Calculated properties

1. parallel bilayer of boron phosphide sliding from Ab Bc to Ab Ca stacking, atomic planes listed from the bottom, A/B/C for anions and a/b/c for cations: HSE06-D3(BJ) on r2SCAN+rVV10 geometries (remark: not checked against measurements) change in the electrostatic potential step (vacuum above minus below) -302.1 mV, switchable 2D polarization (half the magnitude of the change in the vertical dipole per area) 1.338 pC/m
2. parallel bilayer GaSe sliding from the AbbA BccB to the AbbA CaaC configuration, anion sites in capitals, lowest plane first, at a biaxial strain of +2%: HSE06-D3(BJ) on r2SCAN+rVV10 geometries (remark: not checked against measurements) change in the electrostatic potential step (vacuum above minus below) 25.8 mV, switchable 2D polarization (half the magnitude of the change in the vertical dipole per area) 0.114 pC/m
3. SnSSe over ZrSe2 (Se, Sn and S planes from the bottom up) under AbC AbC-to-AbC BcA sliding, stacking notation starts at the bottom, capitals mark anions, common in-plane lattice imposed on the layers: LDA (remark: not checked against measurements; rough, as the gap is nearly or fully closed) change in the electrostatic potential step (vacuum above minus below) -108.6 mV, switchable 2D polarization (half the magnitude of the change in the vertical dipole per area) 0.481 pC/m, sliding barrier (out of AbC AbC stacking) 33.45 meV per unit cell, sliding barrier per area (out of AbC AbC stacking) 2.818 meV/Å², sliding barrier (out of AbC BcA stacking) 4.66 meV per unit cell, peak interlayer shear stress (out of AbC AbC stacking) 518 MPa
4. bilayer H-WTe2 at 0° twist with one layer sliding from the AbA BcB to the AbA CaC configuration, atomic planes listed from the bottom, A/B/C for anions and a/b/c for cations: r2SCAN+rVV10 (remark: not checked against measurements) change in the electrostatic potential step (vacuum above minus below) 100.4 mV, switchable 2D polarization (half the magnitude of the change in the vertical dipole per area) 0.445 pC/m, interlayer binding energy 21.11 meV/Å², sliding barrier 17.85 meV per unit cell, sliding barrier per area 1.644 meV/Å², peak interlayer shear stress 407 MPa
5. bilayer of boron phosphide on MoSSe (Se-Mo-S from the bottom) sliding from AbA Ba to AbA Cb stacking, stacking notation starts at the bottom, capitals mark anions, common in-plane lattice imposed on the layers: HSE06-D3(BJ) on r2SCAN+rVV10 geometries (remark: not checked against measurements) change in the electrostatic potential step (vacuum above minus below) 143.9 mV, switchable 2D polarization (half the magnitude of the change in the vertical dipole per area) 0.637 pC/m
6. bilayer of GaSe-type Ga2SSe (S-Ga-Ga-Se from the bottom) on SnS2 sliding from AbC AbbA to AbC BccB stacking, stacking notation starts at the bottom, capitals mark anions, common in-plane lattice imposed on the layers: HSE06-D3(BJ) on r2SCAN+rVV10 geometries (remark: not checked against measurements) change in the electrostatic potential step (vacuum above minus below) 3.4 mV, switchable 2D polarization (half the magnitude of the change in the vertical dipole per area) 0.015 pC/m
7. bilayer of GaSe-type Ga2SeTe (Te-Ga-Ga-Se from the bottom) on SnSe2 sliding from AbC AbbA to AbC BccB stacking, stacking notation starts at the bottom, capitals mark anions, common in-plane lattice imposed on the layers: optB86b-vdW (remark: not checked against measurements; rough, as the gap is nearly or fully closed) change in the electrostatic potential step (vacuum above minus below) 76.6 mV, switchable 2D polarization (half the magnitude of the change in the vertical dipole per area) 0.339 pC/m